- cubic CaSiO₃ perovskite, Rh_{Si}, 1/8 substitution: BLYP substitution energy 6.73 eV